Calculated properties

compound & symmetry & case & functional & frequency of the lowest Γ-point optical mode (negative values denote imaginary frequencies) [cm-1] \\
\hline
ordered Sc0.5Ga0.5N & #166 & - & PET-OMat-S (machine-learned potential) & 119.2 \\
GeSSe & - & freestanding sheet & DFT (PBEsol) & 123.3 \\